DFT results

polar α-In2Se3-type monolayer Al2Se3 covered with a monolayer of ZrS2, 1x1 on 1x1, misfit strain in the polar layer, its P away from ZrS2, 6-coordinate side at the interface by optB86b-vdW (remark: not checked against measurements) => out-of-plane electrostatic potential difference Δφ, vacuum above minus below -1.899 V
monolayer boron phosphide on a polar monolayer of CuInP2Se6, 2×2 on 1×1 cells, the polar layer strained to fit, the polar layer's dipole away from boron phosphide, which lies on its side without the Cu by rev-vdW-DF2 (remark: not checked against measurements) => out-of-plane electrostatic potential difference Δφ, vacuum above minus below -0.192 V